Compound  Space group  System  Functional  Remark  Result
W2Mo  Fmmm  -  DFT-r2SCAN  -  density of electronic states g(E) within roughly 0.2 eV on either side of the Fermi level 0.454 states/eV per atom; average vF 7.916 10⁵ m/s; directionally averaged bare plasma frequency 7.538 eV; ρ0λ averaged over transport directions 8.255 10⁻¹⁶ Ω m²
BaTiAs2 (barium titanium arsenide)  P63/mmc  -  DFT-HSE06  -  density of electronic states g(E) within roughly 0.2 eV on either side of the Fermi level 0.173 states/eV per atom
TiNi2In  Fm-3m  -  DFT-PBEsol  -  density of electronic states g(E) within roughly 0.2 eV on either side of the Fermi level 0.865 states/eV per atom; average vF 2.919 10⁵ m/s; directionally averaged bare plasma frequency 3.763 eV; ρ0λ averaged over transport directions 10.41 10⁻¹⁶ Ω m²
intermetallic TaIr  Pnma  -  HISS  -  density of electronic states g(E) within roughly 0.2 eV on either side of the Fermi level 0.243 states/eV per atom
SrAuIn2Ge (strontium gold indium germanide)  I4mm  +1% strain along the [110] axis, no transverse cell relaxation  r2SCAN+SOC  -  density of electronic states g(E) within roughly 0.2 eV on either side of the Fermi level 0.240 states/eV per atom; strain energy 0.750 meV atom⁻¹; longitudinal stress in uniaxial tension (+) or compression (−) 0.957 GPa
VNb4C2N3  P-6m2  -  DFT (LDA)  -  density of electronic states g(E) within roughly 0.2 eV on either side of the Fermi level 0.504 states/eV per atom
Sr2TiGaN (strontium titanium gallium nitride)  P4/mmm  -  DFT-PBEsol  -  density of electronic states g(E) within roughly 0.2 eV on either side of the Fermi level 0.723 states/eV per atom; degree of spin polarisation around EF 56.06 %; Hill-averaged shear modulus GH 39.45 GPa; Hill Young's modulus EH 96.27 GPa; elastic tensor component C11 105.6 GPa; elastic tensor component C12 3.89 GPa
Ta2Nb2VN5  P3m1  -  DFT-HSE06  -  density of electronic states g(E) within roughly 0.2 eV on either side of the Fermi level 0.032 states/eV per atom
intermetallic Mg3Y  Pm-3m  -  WC  -  density of electronic states g(E) within roughly 0.2 eV on either side of the Fermi level 0.903 states/eV per atom; average vF 4.443 10⁵ m/s
Ni2PtPdGeSi  P4mm  ε_[110] = -2.4%, uniaxial  DFT-r2SCAN  -  density of electronic states g(E) within roughly 0.2 eV on either side of the Fermi level 0.177 states/eV per atom; strain energy 6.029 meV atom⁻¹; longitudinal stress in uniaxial tension (+) or compression (−) -6.288 GPa
AlIn3PSb3  P3m1  in the In3AlPAs3 lattice  DFT-r2SCAN  -  density of electronic states g(E) within roughly 0.2 eV on either side of the Fermi level 0.054 states/eV per atom
intermetallic HfRuNiAl  F-43m  -  DFT-HSE06  -  density of electronic states g(E) within roughly 0.2 eV on either side of the Fermi level 0.536 states/eV per atom; average vF 4.914 10⁵ m/s
Y2LuGaN (yttrium lutetium gallium nitride)  P4/mmm  -  OFR2  -  density of electronic states g(E) within roughly 0.2 eV on either side of the Fermi level 0.368 states/eV per atom
intermetallic NbZrMo4  F-43m  -  DFT-r2SCAN  -  density of electronic states g(E) within roughly 0.2 eV on either side of the Fermi level 0.615 states/eV per atom
Ni2C (nickel carbide)  I4/mcm  -  OFR2  -  density of electronic states g(E) within roughly 0.2 eV on either side of the Fermi level 0.400 states/eV per atom
ScS (scandium sulfide)  P63/mmc  -  DFT (LDA)  -  density of electronic states g(E) within roughly 0.2 eV on either side of the Fermi level 0.594 states/eV per atom; average vF 4.049 10⁵ m/s
intermetallic SrAg5  F-43m  under 0.5 GPa pressure  OFR2  doubtful  density of electronic states g(E) within roughly 0.2 eV on either side of the Fermi level 0.493 states/eV per atom
Fe6SnGe  P4/mmm  -  BEEF-vdW  -  density of electronic states g(E) within roughly 0.2 eV on either side of the Fermi level 0.822 states/eV per atom; degree of spin polarisation around EF -21.37 %; maximum local spin moment 2.407 μ_B
V2PdCuS4 (vanadium palladium copper sulfide)  P-3m1  -  DFT-r2SCAN  -  density of electronic states g(E) within roughly 0.2 eV on either side of the Fermi level 0.401 states/eV per atom
GaB2As3  P3m1  in the GaB2P3 lattice  r2SCAN+D4  -  density of electronic states g(E) within roughly 0.2 eV on either side of the Fermi level 0.061 states/eV per atom
Lu4SnC2Sb  P-6m2  -  DFT-PBEsol  -  density of electronic states g(E) within roughly 0.2 eV on either side of the Fermi level 0.326 states/eV per atom; Hill-averaged shear modulus GH 63.26 GPa; Hill Young's modulus EH 155.3 GPa; elastic tensor component C11 181.1 GPa; elastic tensor component C12 49.04 GPa; elastic tensor component C13 52.41 GPa
GeSb2Se2Te2  R-3m  (10-10) plane strained biaxially by +2%  optPBE-vdW  -  density of electronic states g(E) within roughly 0.2 eV on either side of the Fermi level 0.108 states/eV per atom; strain energy 5.238 meV atom⁻¹; ⟨σ∥⟩ (tension positive) 1.424 GPa
intermetallic PtZn2Cu4  I4/mmm  -  r2SCAN+SOC  -  density of electronic states g(E) within roughly 0.2 eV on either side of the Fermi level 0.190 states/eV per atom
intermetallic AuIn2  P4/mmm  in the PdIn2 lattice  DFT-r2SCAN  -  density of electronic states g(E) within roughly 0.2 eV on either side of the Fermi level 0.259 states/eV per atom; directionally averaged bare plasma frequency 6.817 eV; ωp (basal plane) 7.343 eV; free-carrier plasma energy in the c direction 5.617 eV; ρ0λ averaged over transport directions 13.63 10⁻¹⁶ Ω m²; (ρλ)_ab 12.02 10⁻¹⁶ Ω m²
Ti4C3 (titanium carbide)  C2/m  in the V4C3 lattice  r2SCAN+SOC  -  density of electronic states g(E) within roughly 0.2 eV on either side of the Fermi level 0.292 states/eV per atom
D1a Ni4W  -  -  TM  -  density of electronic states g(E) within roughly 0.2 eV on either side of the Fermi level 0.931 states/eV per atom
Nb  Fddd  (010) biaxial strain, ε∥ = +1.5%, ε⊥ = 0  DFT-HSE06  -  density of electronic states g(E) within roughly 0.2 eV on either side of the Fermi level 0.927 states/eV per atom; average vF 6.194 10⁵ m/s; strain energy 10.18 meV atom⁻¹; ⟨σ∥⟩ (tension positive) 5.623 GPa
Fe2YGeSi  I4mm  (001) biaxial strain, ε∥ = +1.5%, ε⊥ = 0  DFT-r2SCAN  doubtful: it relaxed to a cell whose proportions differ from the given one's by over 8%  density of electronic states g(E) within roughly 0.2 eV on either side of the Fermi level 0.319 states/eV per atom; degree of spin polarisation around EF -3.79 %; maximum local spin moment 2.748 μ_B; strain energy 6.286 meV atom⁻¹; ⟨σ∥⟩ (tension positive) 3.969 GPa
D022 Ni3Mo  -  -  DFT-HSE06  -  density of electronic states g(E) within roughly 0.2 eV on either side of the Fermi level 0.523 states/eV per atom; average vF 4.521 10⁵ m/s; Hill-averaged shear modulus GH 101.5 GPa; Hill Young's modulus EH 269.3 GPa; elastic tensor component C11 352.0 GPa; elastic tensor component C12 234.3 GPa
La2AgZn3  P-6m2  -  PBEsol+SOC  -  density of electronic states g(E) within roughly 0.2 eV on either side of the Fermi level 0.805 states/eV per atom
intermetallic AgCu  Pm-3m  -  HSE12s  -  density of electronic states g(E) within roughly 0.2 eV on either side of the Fermi level 0.251 states/eV per atom
In2ScTe2S2  Cm  -  DFT-r2SCAN  -  density of electronic states g(E) within roughly 0.2 eV on either side of the Fermi level 0.343 states/eV per atom